Calculated properties

N on O's site with added F near the interface of amorphous SiO2 on amorphous InGaZnO4 (model 2) (1.5 Å into the amorphous InGaZnO4 from interface 1) was studied in DFT-HSE06 (remark: one site in one model; an unsure charge correction; includes a wider rearrangement of the stack; its depth differs with its charge; not checked against measurements), where its Eb(F) referenced to F interstitial 7.0 Å inside a-InGaZnO₄, bound > 0, EF = EV of a-InGaZnO₄ equals -0.16 eV.